First-principles data

anatase (TiO₂)_16 containing 1 substitutional S at O positions, stress-free, space group P1, the ideal anatase cell's axes a ≤ b; GGA-PBEsol (remark: not checked against measurements; functionals give different space groups; includes local shifts around the defects); mean polar displacement of Ti along a 0.043 Å; mean polar displacement of Ti along b 0.006 Å; mean polar displacement of Ti along c 0.001 Å
anatase TiO₂:In,F (1 In replacing Ti, 1 F replacing O, 16-formula-unit cell), zero-stress geometry, most favorable configuration found, SG Pmm2, directions from the ideal anatase cell, a ≤ b; LDA (remark: not checked against measurements; includes local shifts around the defects); mean polar displacement of Ti along a 0.000 Å; mean polar displacement of Ti along b 0.000 Å; mean polar displacement of Ti along c 0.017 Å; ionic polarization from formal charges 1.8 μC/cm²
rutile TiO2 with 1 Ga for Ti and 1 Cl for O in 16 formula units, lowest arrangement found, stress-free, space group Cm, the ideal rutile cell's axes a ≤ b; GGA-PBEsol (remark: not checked against measurements; the rutile cell can't hold a distortion that may lower it; undoped rutile TiO2 comes out much too soft; includes local shifts around the defects); mean polar displacement of Ti along a 0.080 Å; mean polar displacement of Ti along b 0.080 Å; mean polar displacement of Ti along c 0.017 Å
(001) SrTiO₃/CaTiO₃ perovskite SL, 1 then 3 cation planes, unstressed, s.g. Pmc2₁, a ≤ b in pseudocubic axes; GGA-PBEsol (remark: not checked against measurements; omits the quantum motion that keeps real SrTiO3 non-polar); mean polar displacement of Ti along a 0.005 Å; mean polar displacement of Ti along b 0.005 Å; mean polar displacement of Ti along c 0.000 Å; ionic polarization from formal charges 0.1 μC/cm²